- monoclinic HfO2 (P21/c), Ba on Hf's site next to a vacancy of O, on the O site with 3 Hf neighbours at a mean 2.08 Å, net spin 1 μB at charge -1 and 0 μB at charge -2: DFT-r2SCAN (remark: the host also self-traps holes; such values missed their lab check) PL FWHM (0 K, hole capture, initial charge -2) 0.47 eV